IrSbAs (P21/c): calculated and measured properties

Density. Experiment gives 11.04 g/cm³ (arsenopyrite, 298 K). Calculations give 10.81 g/cm³ with r2SCAN and 10.92 g/cm³ with r²SCAN+rVV10.